| formula | symmetry | system | method | remark | result |
|---|---|---|---|---|---|
| amorphous In-Ga-Zn oxide (In:Ga:Zn = 2:1:2) | - | O atom (neighbours Ga at 1.84 Å (which has 4 O), Zn at 1.99 Å (3 O), In at 2.14 Å (5 O); 2.62 Å from the defect) at an O vacancy with one H 2.3 Å away (charge -1; as H on metal; the missing O was bonded to 2 In and 1 Zn; the metals nearest to the vacant site are In at 1.6 Å, In at 1.8 Å, Zn at 2.3 Å, Zn at 2.8 Å and Zn at 3.3 Å) | HSE06 ΔSCF on r2SCAN geometries | not checked against measurements; a learned potential made the glass; metals trap two of the electrons, and in HSE06 such forms are almost never as stable as charge +1; without the cell's charged background, about 0.2 eV higher per unit of positive charge | O 1s chemical shift in binding energy, referenced to the average of all O sites in the defect-free film -0.17 eV |
| non-crystalline Si<sub>3</sub>N<sub>4</sub> with 4.3 F and 4.3 NH terminations per nm² | - | O atom (in C2H3O2; bonded to C; accepting an H bond from N) of reacted acetic acid (split into C2H3O2 (on Si) and H (on N)), adsorbed at an areal density of 0.86/nm² | PBEsol ΔSCF on r2SCAN+rVV10 geometries | not checked against measurements; one small patch, and a learned potential made the glass; the surface is metastable, as it has a lower form; other products may be lower | O 1s binding energy shift relative to O bonded to C in gas-phase AcOH -1.14 eV |
| amorphous mixed oxide of indium, gallium and zinc in the atomic proportions 4:1:1 | - | O atom (of a hydroxyl; neighbours In at 2.16 Å (which has 6 O), In at 2.32 Å (6 O), In at 2.48 Å (6 O); H at 0.983 Å; 0.98 Å from the defect) at interstitial H (charge -1; as a hydroxyl; nearest metals In at 2.5 Å, In at 2.5 Å, Zn at 2.5 Å, In at 2.8 Å and In at 3.0 Å) | HSE06 ΔSCF on r2SCAN geometries | a learned potential made the glass; metals trap two of the electrons, and in HSE06 such forms are almost never as stable as charge +1; includes a lasting rearrangement of the glass; without the cell's charged background, about 0.2 eV higher per unit of positive charge | O 1s chemical shift in binding energy, referenced to the average of all O sites in the defect-free film 1.09 eV |
| SiO2 on Si(001) under 1.5% biaxial compression | - | O atom (bonded to 2 Si at 1.64 to 1.68 Å with an angle of 135°; 3.0 Å from the defect's centre; 0.4 Å into the Si from the interface) at a Si vacancy (charge -1; spin moment 1 μB; 2.1 Å into the Si from the interface) in a stack | PBEsol ΔSCF on HSE06 geometries | atoms' shifts narrowly missed their lab check; one small model of the interface; the mean of any spin-split line; includes this model's interface dipole | O 1s BE shift (reference: mean peak position inside the amorphous SiO<sub>2</sub>, defect absent) -2.10 eV |
| MgO (magnesium oxide) | - | magnesium-site palladium (PdMg), charge +2, atom: O with 1 Pd at 2.03 Å and 5 Mg at 2.14 to 2.25 Å, 2.0 Å from the defect | HSE06 ΔSCF on r2SCAN geometries | such values missed their lab check | O 1s core-level shift relative to the perfect crystal 1.54 eV |
| bare Mo(110) surface | - | O atom (in C11H10Co2O5; bonded to C, and to 2 Mo of the surface) of the adsorbed product of the step CCTBA → CO* + C11H10Co2O5* (CCTBA dissociates at its Co-C bond), adsorbed at an areal density of 0.89/nm² | PBEsol ΔSCF on r2SCAN+rVV10 geometries | not checked against measurements; the product may have lower forms | ΔE<sub>B</sub>(O 1s) + Φ(adsorbate-free surface), relative to gaseous Co2(CO)6(HC≡CtBu), O bonded to C -3.29 eV |
| amorphous HfO2 on monolayer WSe2 | - | O atom (bonded to 4 Hf at 2.12 to 2.26 Å; 2.4 Å from the defect's centre; 6.5 Å into the amorphous HfO2 from the interface) at an O vacancy (charge 0; 4.2 Å into the amorphous HfO2 from the interface) in a stack | PBEsol ΔSCF on HSE06+D3(BJ) geometries | atoms' shifts narrowly missed their lab check; one small model of the interface | O 1s BE shift (reference: mean peak position inside the amorphous HfO<sub>2</sub>, defect absent) 0.22 eV; initial-state term of the O 1s XPS chemical shift, measured from the mean peak position within the amorphous HfO<sub>2</sub> layer of the model without the defect 0.28 eV; ΔBE(O 1s), final-state component, w.r.t. avg. BE inside defect-free a-HfO<sub>2</sub> -0.06 eV |
| BN | F-43m | O on N's site next to Si on B's site, charge 0, atom: O with 2 B at 1.44 Å and 1 Si at 1.68 Å, part of the defect | HSE06 ΔSCF on r2SCAN geometries | such values missed their lab check | O 1s core-level binding energy shift relative to substitutional O on the N site in charge state +1 -2.38 eV |
| a-InZnO (In:Zn = 1:3) | - | O atom (of a hydroxyl; neighbours Zn at 1.99 Å (which has 4 O), Zn at 1.99 Å (4 O), Zn at 1.99 Å (4 O); H at 1.033 Å; 1.03 Å from the defect) at interstitial H (charge +1; as a hydroxyl; nearest metals Zn at 2.4 Å, Zn at 2.4 Å, Zn at 2.5 Å, Zn at 2.5 Å and In at 3.0 Å) | HSE06 ΔSCF on r2SCAN geometries | a learned potential made the glass; includes a lasting rearrangement of the glass; without the cell's charged background, about 0.2 eV higher per unit of positive charge | O 1s chemical shift in binding energy, referenced to the average of all O sites in the defect-free film 0.93 eV |
| amorphous SiO2 on amorphous InGaZnO4 (model 2) | - | O atom (bonded to 1 Si at 1.61 Å, 1 Zn at 1.97 Å and 1 In at 2.37 Å; 5.7 Å from the defect's centre; 0.1 Å into the amorphous SiO2 from the interface) at an O vacancy with added H (charge +1; 1.0 Å into the amorphous InGaZnO4 from the interface) in a stack | HSE06 ΔSCF | atoms' shifts narrowly missed their lab check; one small model of the interface; includes a wider rearrangement of the stack; includes this model's interface dipole | O 1s BE shift (reference: mean peak position inside the amorphous InGaZnO<sub>4</sub>, defect absent) 0.51 eV |
| non-crystalline Ga<sub>2</sub>O<sub>3</sub> | - | O atom (of a hydroxyl; neighbours Ga at 2.05 Å (which has 6 O), Ga at 2.12 Å (5 O), Ga at 2.19 Å (5 O); H at 0.979 Å; 0.98 Å from the defect) at interstitial H (charge +1; as a hydroxyl; nearest metals Ga at 2.5 Å, Ga at 2.5 Å, Ga at 2.6 Å, Ga at 2.8 Å and Ga at 2.8 Å) | LAK ΔSCF on r2SCAN geometries | a learned potential made the glass; without the cell's charged background, about 0.2 eV higher per unit of positive charge | O 1s chemical shift in binding energy, referenced to the average of all O sites in the defect-free film 1.29 eV |
| SiO2 on Si0.5Ge0.5(001) strained to Si | - | O atom (bonded to 2 Si at 1.61 to 1.67 Å with an angle of 131°; 3.1 Å from the defect's centre; 1.5 Å into the amorphous SiO2 from the interface) at a Si dangling bond (backed by two Si and one Ge, a centre of the Pb family) (charge -1; 0.7 Å into the Si0.5Ge0.5 from the interface) in a stack | PBEsol ΔSCF on HSE06 geometries | atoms' shifts narrowly missed their lab check; one small model of the interface; the alloy is an ordered stand-in | O 1s BE shift (reference: mean peak position inside the amorphous SiO<sub>2</sub>, defect absent) -1.41 eV; initial-state term of the O 1s XPS chemical shift, measured from the mean peak position within the amorphous SiO<sub>2</sub> layer of the model without the defect -0.52 eV; ΔBE(O 1s), final-state component, w.r.t. avg. BE inside defect-free a-SiO<sub>2</sub> -0.89 eV |